Simulation summary

r²SCAN with semicore states gives an In atom (bonded to 5 O at 2.04 to 2.60 Å) in amorphous InGaZnO4 (defect-free, quenched sample 7) (remark: such values missed their lab check, which had only other elements; a learned potential made the glass) a ¹¹⁵In NMR quadrupolar coupling parameter C_Q of -323 MHz.

PBEsol gives Ca2MgPt2 (space group Immm) (r2SCAN structure, axes a < b < c) a ρ₀λ product along a (constant mean free path approximation) of 13.3 ×10⁻¹⁶ Ω m², a ρ₀λ product along b (constant mean free path approximation) of 12.9 ×10⁻¹⁶ Ω m², a ρ₀λ product along c (constant mean free path approximation) of 20.3 ×10⁻¹⁶ Ω m² and a resistivity times electron mean free path (same λ for all states, from the directional mean of the conductivity) of 14.9 ×10⁻¹⁶ Ω m².

HSE06 on r²SCAN geometries predicts that a Ga atom (bonded to 4 O at 1.81 to 1.94 Å) in amorphous In-Ga-Zn-O (In:Ga:Zn = 1:4:1) (melt-quench model no. 1, without defects) (remark: such values missed their lab check; a learned potential made the glass) has a NQCC C_Q for Ga-71 of 27.1 MHz.

B3LYP-D4/C-PCM with no outer waters gives [Co(CH₅N)(H₂O)₅]²⁺ dissolved in water (octahedral, quartet, ligand bound by 1 amine N; ligand, in any protonation state: methylamine) a largest harmonic wavenumber of 3832 1/cm.

ωB97M(2)//PBE0-D3(BJ) predicts that the gas-phase reaction TaF4(OEt) → TaHF4 + MeCHO (remark: not checked against measurements) has a ΔrH(298 K) of 229.9 kJ mol⁻¹.

harmonic transition-state theory on rev-vdW-DF2 gives *BHOH → *BOH + *H over Mo(110) (remark: this method missed its lab check on barriers) a log10(k_f/s⁻¹) at 200 °C of 12.5, a log10(k_f/s⁻¹) at 300 °C of 12.6, a log10(k_f/s⁻¹) at 400 °C of 12.7 and a lg(k_rev/s⁻¹) at 300 °C, site-normalised, unit coverages of 10.3.

r²SCAN predicts that an O atom (bonded to 1 Ga and 3 Zn; 3.95 Å from the defect) at interstitial H (charge -1; as a hydroxyl; nearest metals Zn at 2.3 Å, Zn at 2.5 Å, In at 2.6 Å, In at 2.6 Å and In at 2.9 Å) in amorphous In-Ga-Zn-O (In:Ga:Zn = 3:1:2) (remark: such values missed their lab check; a learned potential made the glass; it may ionize in a larger cell; metals trap two of the electrons, and in HSE06 such forms are almost never as stable as charge +1) has a ¹⁷O NMR quadrupolar coupling parameter C_Q of 1.02 MHz and a η_Q of 0.76.

r²SCAN+rVV10 on rev-vdW-DF2 geometries gives an ordered monolayer of the carboxylic acid C13H26O2 (R-COOH → RCOO* + ½ H2, R = dodecyl) on clean Au(111) (remark: not checked against measurements; without the herringbone reconstruction; a small difference, which magnifies errors) a ΔE_rxn per additional molecule for a coverage change from 3.92 to 4.58 nm⁻² (exothermic if negative) of -0.7 eV and a ΔE_rxn per additional molecule for a coverage change from 4.58 to 5.49 nm⁻² (exothermic if negative) of -1.5 eV.